r2SCAN+U run on RbFeF4 (P4/mmm) finished: elastic stiffness constant C11 = 160 GPa, elastic stiffness constant C12 = 17.7 GPa, elastic stiffness constant C13 = 20.5 GPa, elastic stiffness constant C33 = 82.2 GPa, elastic stiffness constant C44 = 2.6 GPa, elastic stiffness constant C66 = 18.1 GPa
r2SCAN run on N₃PTi (C2/c) finished: Vzz(P) = -2.57 ×10²¹ V/m², (Vxx − Vyy)/Vzz at the P site = 0.24
r2SCAN run on Bi₂LaO₄Te (P4/mmm) finished: 5d-projected local density of states at the Fermi level per eV per lanthanum atom = 0.004, 4f-projected local density of states at the Fermi level per eV per lanthanum atom = 0.002, 6s-projected local density of states at the Fermi level per eV per bismuth atom = 0.012, 6p-projected local density of states at the Fermi level per eV per bismuth atom = 0.024, 2p-projected local density of states at the Fermi level per eV per oxygen atom = 0.017, 5s-projected local density of states at the Fermi level per eV per tellurium atom = 0.009
r2SCAN run on Ce₃Cu₄Ge₄ (Immm) finished: 5d-projected local density of states at the Fermi level per eV per cerium atom = 0.34, 4f-projected local density of states at the Fermi level per eV per cerium atom = 1.67, 3d-projected local density of states at the Fermi level per eV per copper atom = 0.069, 4s-projected local density of states at the Fermi level per eV per germanium atom = 0.009, 4p-projected local density of states at the Fermi level per eV per germanium atom = 0.16
HSE06 run on MnScSe₃ (R-3) finished: calculated energy gap for one spin direction = 2.14 eV
r2SCAN+U run on BiCaFeLaO₆ (Pc) finished: Vzz(Ca) = -2.51 ×10²¹ V/m², (Vxx − Vyy)/Vzz at the Ca site = 0.50, absolute value of the nuclear quadrupole coupling constant of calcium = 2.47 MHz, frequency of the uppermost Ca NQR line = 0.516 MHz, Vzz(La) = -13.3 ×10²¹ V/m², (Vxx − Vyy)/Vzz at the La site = 0.23
r2SCAN run on ScMgRh4 (F-43m) finished: modulus of rigidity (G) = 78.2 GPa, Young's modulus E = 205 GPa, Poisson's ratio = 0.31, calculated density = 8.33 g/cm^3, incompressibility K = 179 GPa, elastic anisotropy index Aᵁ = 0.38
r2SCAN+rVV10 run on Cl₄I₂TeTl₂ (I4/m) finished: m*_DOS (electrons) = 2.6 mₑ, effective density of states for electrons at room temperature = 1e+20 per cm³, spacing of the two lowest CBs = 0.90 eV, effective hole mass = 1.3 mₑ, density-of-states mass md* for holes = 1.3 mₑ, effective valence band density of states (300 K) = 3.6e+19 per cm³
r2SCAN run on NdRuSi₃ (I4mm) finished: unscreened Drude plasma energy = 4.39 eV, minimum Drude plasma frequency over polarization directions = 4.00 eV, ħω of the lowest plasmon = 17.02 eV, solar-weighted absorptance of an optically thick sample = 43 %, light transmittance τv of a 10 nm layer = 19 %, width of the hyperbolic region = 0.00 eV
r2SCAN+rVV10 run on C4H6Cl2CuN2O2 (Pc) finished: m*_DOS (electrons) = 12 mₑ, effective density of states for electrons at room temperature = 1e+21 per cm³, energy of the next same-spin conduction band above the lowest conduction band = 0.00 eV, separation between the spin-up and spin-down conduction band minima = 1.09 eV, effective hole mass = 18 mₑ, density-of-states mass md* for holes = 9.3 mₑ
r2SCAN run on Pt₆Rh₂Sn (P4₂/mnm) finished: real relative permittivity (n² − k²) at 633 nm = -14, ε2 at 633 nm = 23
r2SCAN run on Ga₂Ir₂Ti (Pmmn) finished: N(EF) including spin-orbit coupling = 0.43 per eV per atom
r2SCAN run on C₂Mn₄SiZn (P-6m2) finished: solar-weighted absorptance of an optically thick sample = 44 %, light transmittance τv of a 10 nm layer = 19 %, width of the hyperbolic region = 0.00 eV, absorptive part ε2 of the interband dielectric function averaged from 800 to 2500 nm = 49
r2SCAN+rVV10 run on Cl₉Fr₃P₂ (P-3m1) finished: electron occupation of the 3p subshell per phosphorus atom = 2.3, electron occupation of the 3p subshell per chlorine atom = 5.4, occupied Cl 3p band center relative to the valence band maximum = -3.02 eV
r2SCAN run on Cu₂DyInO₄ (P-3m1) finished: electron effective mass = 0.54 mₑ
r2SCAN+rVV10 run on C13H16Br2Zr (P-1) finished: Vzz(Zr) = -4.17 ×10²¹ V/m², (Vxx − Vyy)/Vzz at the Zr site = 0.40, absolute value of the nuclear quadrupole coupling constant of zirconium = 17.8 MHz, frequency of the uppermost Zr NQR line = 5.18 MHz
r2SCAN+rVV10 run on CdGeKTe₄Tl (I222) finished: energy offset between the first and second valence bands = 0.24 eV
r2SCAN run on Ge₃NdNi (Cmmm) finished: reflectance (λ = 450 nm) = 48 %, reflectance (λ = 550 nm) = 53 %, reflectance (λ = 633 nm) = 55 %, reflectance (λ = 650 nm) = 56 %
r2SCAN+rVV10 run on GdKTe₂ (R-3m) finished: elastic stiffness constant C11 = 62.2 GPa, elastic stiffness constant C12 = 16.4 GPa, elastic stiffness constant C13 = 19.8 GPa, elastic stiffness constant C33 = 47.5 GPa, elastic stiffness constant C44 = 22.6 GPa, elastic stiffness constant C14 = 9.5 GPa
r2SCAN+rVV10 run on PbO (plumbous oxide) (Pnma) finished: convex hull distance ΔE_hull = 35 meV/atom, cohesive energy (E_coh) = 4.21 eV atom⁻¹, calculated density = 9.87 g/cm^3, formation energy E_f calculated with spin–orbit coupling (SOC) = -1.117 eV atom⁻¹; vs measured: PbO (phase not stated): cohesive energy = 662 kJ/mol (heats of formation), density = 9.53 g/cm³ (specific gravity; yellow lead oxide, sold as litharge), formation enthalpy = -217.86 kJ/mol (298 K)
r2SCAN run on Cu₃Mg₄Rh (P4/mmm) finished: width of the hyperbolic region = 0.00 eV, absorptive part ε2 of the interband dielectric function averaged from 800 to 2500 nm = 32
r2SCAN run on Cu₄IrY₅ (P4/mmm) finished: elastic stiffness constant C11 = 118 GPa, elastic stiffness constant C12 = 72.6 GPa, elastic stiffness constant C13 = 57.1 GPa, elastic stiffness constant C33 = 130 GPa, elastic stiffness constant C44 = 38.1 GPa, elastic stiffness constant C66 = 37.5 GPa
r2SCAN run on α-trizinc bis(orthophosphate) finished: electron effective mass = 0.46 mₑ
r2SCAN run on Sc2Pt3Si2 (Pbam) finished: electron occupation of the 3d subshell per scandium atom = 1.9, Sc 3d-band center vs. EF (occupied states) = -2.68 eV, electron occupation of the 5d subshell per platinum atom = 8.9, Pt 5d-band center vs. EF (occupied states) = -4.28 eV, electron occupation of the 3p subshell per silicon atom = 3.0, Si 3p-band center vs. EF (occupied states) = -4.46 eV